Calculations on a C atom (in C6H16NSi; bonded to 3 H and C; one of 2 alike) of the adsorbed product of the step O-H* + SiMe3(NEt2) → O-SiMe2(NEt2)* + CH4 on SiO2(101) (α-cristobalite, single SiOH: 4.9 nm⁻²) (at a coverage of 0.61/nm²) with PBEsol ΔSCF on r²SCAN+rVV10 geometries (remark: not checked against measurements; the product may have lower forms) yield a core-level C 1s binding-energy shift (relative to C bonded to 3 H and C in gaseous SiMe3(NEt2)) of 0.06 eV.
Calculations on the 1st TS for W-O cleavage with HF2⁻(aq) as the etching species and the WO2(OH)-OWO2OH cluster standing in for WO3 (1 further explicit water, etchant at 1 mol/L, a path on which the metal first binds the new group; at this point: W-F forms and H transfer) with B3LYP-D4/C-PCM (remark: the vibrations don't confirm a saddle) yield a d(W–O) for the bond to the leaving group of 1.966 Å, an incipient W–F bond length of 2.728 Å and an attack angle relative to the bond to the leaving group of 83 °.
Calculations on the aqueous conversion of [Cu(H2P2O7)(H2O)2]⁻ (distorted T-shaped, singlet, ligand bound by 1 phosphoryl O, protonated at phosphoryl O ×2) to [Cu(H2P2O7)(H2O)3]⁻ (tetrahedral, singlet, ligand bound by 1 phosphoryl O, protonated at phosphoryl O ×2) (balanced by liquid water; ligand, in any protonation state: pyrophosphate) with ωB97M-V/SMD//B3LYP-D4 with no outer waters (remark: not checked against measurements) yield a ΔG° at 25 °C of 9.8 kJ mol⁻¹.
Calculations on Ge diffusion along the Σ3 (111)[1-10] symmetric tilt grain boundary in fcc Cu with r2SCAN (remark: this method missed its lab check) yield a substitutional Ge energy relative to the most stable Ge site there of 0.00 eV and an excess energy of the Ge_Cu–V_Cu defect complex over the most favorable Ge state there of 0.95 eV.
Calculations on Ga substituting for Si near the Si3N4/Al0.25Ga0.75N interfaces on both polar faces (a-Si3N4, 1.7 Å from interface 1 on metal-polar Al0.25Ga0.75N(0001), site with 4 N neighbours) with HSE06 (remark: one site in one model; involves a charge at which the stack's own anions bond to each other; this method missed its lab check) yield an effective electron correlation energy, U_eff, of the defect in charge state 0 of 0.31 eV.
Calculations on one Cd atom on free-standing monolayer 1H-WS2 with a vacancy of one W and three of its S neighbours (cut from the upper face) with RPBE on r²SCAN+rVV10 geometries (remark: not checked against measurements; leaving the opening costs more) yield a through-sheet diffusion barrier from above, starting at the landing site of 0.59 eV and a penetration barrier from below, relative to the landing site of 0.59 eV.
Calculations on the reaction GeH3* → GeH2* + H* (decomposition of an adsorbed fragment; the group's H moves to a surface Si atom that is three or more bonds from its site) at the two atoms of one dimer (Si-GeH3 and Ge-H) on (001)-(2×1) surface of Si, clean away from the reaction site (surface cell area 2.36 nm²) with RPBE//r²SCAN+rVV10 (remark: r2SCAN+rVV10 missed its lab check on barriers; a bare dimer is flat rather than buckled in some state; a lower path may exist; a spin crossing wasn't calculated; a structure isn't fully relaxed; may be too high, as neighbouring dimers tilt alike at a saddle) yield an activation energy E_a of 0.92 eV and a reverse activation energy of 0.40 eV.
Calculations on an O atom (bonded to 3 In and 1 Zn; 2.55 Å from the defect) at an O vacancy holding one H (charge +1; as H on metal; the missing O was bonded to 2 In and 2 Zn; nearest metals Zn at 1.9 Å, Zn at 1.9 Å, In at 2.1 Å, In at 2.5 Å and Zn at 3.7 Å) in a-InGaZnO (In:Ga:Zn = 3:1:1) with LAK on r²SCAN geometries (remark: such values missed their lab check; a learned potential made the glass) yield a C_Q (e²qQ/h) of ¹⁷O of 1.64 MHz.
Calculations on substitutional selenium on the sulfur site neighboring substitutional fluorine on the sulfur site in 2H-MoS2 [P6_3/mmc, no. 194] (2H polytype, at the measured lattice, charge +1, atom: Se with 3 Mo at 2.51 to 2.53 Å, 6 S at 3.15 to 3.24 Å and 1 F at 3.18 Å, part of the defect) with r2SCAN yield a net Bader charge on Se in the ground state of -0.40 e.
With r²SCAN on HSE06 geometries, we obtain for W on Ga's site in β-Ga2O3 [C2/m] (charge +1, spin 1, on the Ga site with 6 O at a mean 2.00 Å, about C1 symmetry, nucleus: Ga with 4 O at 1.82 to 1.86 Å, 3.41 Å from the atom with the most spin) (remark: the isotropic part lacks core polarization; in a test radical the isotropic part was over 25% off the all-electron value) an isotropic hf interaction constant a of ⁶⁹Ga of 46.7 MHz and a b(⁶⁹Ga) (axial hf term, A∥ = a + 2b) of 1.74 MHz.
Calculations on the etch step Cl2(g) → Cl (on a further Si) + Cl (on a further Si), with the surface's Si-Si and Si-Si parted, and Si-F formed (the first reaction of Cl2 near the Si-Si back bond of (*Si)SiF3; once the site has reacted with 2 F2) on Si(111), with one F on each top Si atom (1.15 nm² cell) with RPBE//r²SCAN+rVV10 (remark: r2SCAN+rVV10 missed its lab check on barriers; an adsorbed atom starts beneath the surface; another bond may react more easily) yield an activation energy E_a with respect to the adsorbed reactant state of 1.74 eV, a TS energy relative to isolated reactants of 1.89 eV and an effective barrier (largest energy rise from an earlier to a later state along the pathway) of 1.89 eV.
With HSE06, we obtain for substitutional iron on the gallium site neighboring substitutional arsenic on the nitrogen site in GaN (charge +1, spin 2, about C3v symmetry, nucleus: Fe with 3 N at 1.91 Å and 1 As at 2.30 Å, part of the defect and with the most spin) (remark: transition-metal guests' couplings missed their lab check; may be spin-contaminated; the orbital term is left out, and may be large) a ⁵⁷Fe hyperfine coupling constant A_1 (principal values A_1, A_2, A_3 in order of increasing magnitude) of -7.75 MHz, a ⁵⁷Fe hyperfine principal value of intermediate magnitude of -7.75 MHz, a largest-magnitude principal value of the ⁵⁷Fe hyperfine tensor of -16.5 MHz and a core polarisation contribution to the ⁵⁷Fe Fermi contact coupling of -30.2 MHz.
Calculations on the aqueous cleavage of the Si-O bond of SiH2(GeH3)-OH (a cluster model of SiGe) by acid hydrolysis with H3O⁺ (3 further explicit waters, etchant at 1 mol/L, associative path) with ωB97M-V/SMD//B3LYP-D4 (remark: this method missed its lab check; probably too high, as the hydronium must stay beside the bond) yield a ΔG of the reactant complex vs. separated reactants (25 °C) of 31.4 kJ mol⁻¹, a free energy of the adduct intermediate relative to the isolated reactants at 25 °C of 48.1 kJ mol⁻¹ and a ΔG(separated reactants → product complex) at 25 °C of 29.9 kJ mol⁻¹.
With DD-r²SCAN, we obtain for iron at an interstitial site in β-Si3N4 (lowest-energy structure taken separately for each charge) (remark: the supercell may bias an open shell's anisotropy; not checked against measurements) a lowest eigenvalue of the elastic dipole tensor in charge state 0 (positive for lattice expansion) of 0.8 eV, a middle principal value of the elastic dipole tensor P_ij at q = 0 (positive = expands the crystal) of 0.8 eV and a largest principal value of the elastic dipole tensor in charge state 0 (positive for lattice expansion) of 6.4 eV.
Calculations on Sr on Ge's site in alpha-quartz GeO2 [P3121] with r2SCAN (remark: this charge state isn't settled) yield a Sr–O nearest-neighbour bond length for charge +3 of 2.40 Å, a displacement of Sr from the lattice site in charge state +3 of 1.20 Å, a Sr–O nearest-neighbour bond length for charge 0 of 2.44 Å, a displacement of Sr from the lattice site in charge state 0 of 1.44 Å, a Sr–O nearest-neighbour bond length for charge -1 of 2.45 Å and a displacement of Sr from the lattice site in charge state -1 of 1.25 Å.
Calculations on a freestanding 0.62 nm (010) film of orthorhombic TiSi2 [Fddd, no. 70] (a < b < c setting, 9 layers of atoms, top and bottom cleaved 0.72 Å beyond the next Ti layer to expose Si, top covered with an ordered array of 4.9 N adatoms per nm²) with RPBE on rescaled r²SCAN geometries (remark: partly reconstructed from the ideal cut) yield a DOS(E_F) normalised by the number of atoms in the conductor of 0.550 states/(eV atom).